Simulation summary

| Formula | Symmetry | Case | Method | Remark | Result |
|---|---|---|---|---|---|
| Ti3MoCo2Si3 | Amm2 | (010) surface, 21.5 Å film | DFT (PBEsol) | - | density of states within about 0.2 eV of the Fermi level 0.690 states/eV per atom |
| cubic V3Si | - | Cr dopant on a vanadium site, x_Cr = 16.7% | r2SCAN meta-GGA | - | lattice constant a 4.641 Å; mean distance from the doped site to its 14 nearest neighbours 2.692 Å; change in volume per atom -2.364 % |
| BaPt2Al2 | P4/nmm | (100) surface, 8.9 Å film | r2SCAN+SOC | doubtful | density of states within about 0.2 eV of the Fermi level 0.439 states/eV per atom |
| ordered PbSe0.5S0.5 | P4/mmm, #123 | Sb dopant on a Se site, (001)-oriented, in-plane biaxial strain of +0.75%, 1 of 8 sites doped | DFT-LDA | doubtful: it includes the strain energy of another functional's geometry | substitution energy 1.8 eV |
| YbAuIn2 | Cmcm, #63 | (001) facet, slab thickness = 7.5 Å | DFT (PBEsol) | - | surface energy 1.0 J/m2 |
| Rb4IrO4 | I4/m | - | HSEsol | not the ground state | calculated widest gap near the Fermi level 2.169 eV; calculated gap between filled and empty levels 2.169 eV; largest spin moment on one atom 1.435 μB |
| RhCo3Ni2 | Pm | - | SevenNet-0 (machine-learned potential) | - | volume 11 Å³/atom |
| SrYAuSe3 | - | film with its surfaces parallel to the (010) planes, thickness t ≈ 8 Å (ordered-cell indices), Te substitution at the outermost Se sites | DFT-LDA | - | electron affinity 4.3 eV |